Computed values

At the DFT (PBE) level, SnTi2PbS6 (P4/mmm, no. 123) shows a heat of formation of -0.71 eV atom⁻¹.
According to DFT (PBE), VNbO4 (Pbcn) has a heat of formation of -2.58 eV atom⁻¹.
At the DFT-LDA level, InAu3Sb (P2/m, no. 10) shows a heat of formation of 0.00 eV atom⁻¹.
According to MACE-MPA-0 (machine-learned potential), K4Br3Cl (Im-3m, no. 229) has a heat of formation of -1.85 eV atom⁻¹.
According to SevenNet-l3i5 (machine-learned potential), Li4NbZn3O8 (R-3m) has a heat of formation of -1.80 eV atom⁻¹.
At the SCAN level, Ga8P3As2Sb3 (Pm, no. 6) (remark: doubtful: it includes the strain energy of another functional's geometry) shows a heat of formation of -0.27 eV atom⁻¹.
According to SevenNet-l3i5 (machine-learned potential), NbHf2O6 (P-3m1, no. 164) has a heat of formation of -3.04 eV atom⁻¹.
At the r2SCAN+SOC level, TaGe (I-4m2, no. 119) (remark: doubtful: it includes the strain energy of another functional's geometry) shows a heat of formation of 0.30 eV atom⁻¹.
According to DFT (PBE), Ti2ZrO6 (C222, no. 21) (remark: doubtful: it includes the strain energy of another functional's geometry) has a heat of formation of -3.06 eV atom⁻¹.
According to revTPSS, Al2PSb (P3m1, no. 156) has a heat of formation of -0.25 eV atom⁻¹.
At the DFT (PBEsol) level, InAgPI (R3m, no. 160) shows a heat of formation of -0.14 eV atom⁻¹.
According to MACE-MPA-0 (machine-learned potential), LuYO3 (P3m1, no. 156) has a heat of formation of -3.70 eV atom⁻¹.
According to DFT (PBEsol), Ni3Pt3Fe2 (Pmmm, no. 47) has a heat of formation of -0.18 eV atom⁻¹.
According to MACE-MPA-0 (machine-learned potential), GaAlIn2SbAs3 (R3m, no. 160) has a heat of formation of -0.24 eV atom⁻¹.
According to r2SCAN meta-GGA, Zr2HfN3 (P-3m1, no. 164) (remark: doubtful: it includes the strain energy of another functional's geometry) has a heat of formation of -1.98 eV atom⁻¹.
According to DFT (PBEsol), InMn3Ti3P (Amm2, no. 38) has a heat of formation of -0.28 eV atom⁻¹.
At the PET-OMat-S (machine-learned potential) level, CoSb6Te2 (P-62m, no. 189) shows a heat of formation of 0.17 eV atom⁻¹.
At the r2SCAN meta-GGA level, Al2NP (Pmn2_1, no. 31) shows a heat of formation of -0.92 eV atom⁻¹.
According to r2SCAN meta-GGA, SnHfSr2O6 (I4/m, no. 87) (remark: doubtful: it includes the strain energy of another functional's geometry) has a heat of formation of -3.15 eV atom⁻¹.
At the SevenNet-0 (machine-learned potential) level, Hg6PAs3 (R-3m, no. 166) (remark: doubtful: it relaxed to a cell whose proportions differ from the given one's by over 8%) shows a heat of formation of 0.32 eV atom⁻¹.
At the r2SCAN+rVV10 level, Ge2Au2Te5 (P-3m1, no. 164) shows a heat of formation of -0.02 eV atom⁻¹.
At the r2SCAN meta-GGA level, Zr2CaBaO6 (P4/mmm, no. 123) shows a heat of formation of -3.55 eV atom⁻¹.
At the DFT (PBE) level, fluorite-type magnesium fluoride shows a heat of formation of -3.41 eV atom⁻¹. Experiment gives MgF2 (P42/mnm) a formation enthalpy of -263.5 kcal/mol (single crystal, 298 K).
At the DFT (PBE) level, InY2N3 (I4/mmm, no. 139) shows a heat of formation of -1.09 eV atom⁻¹.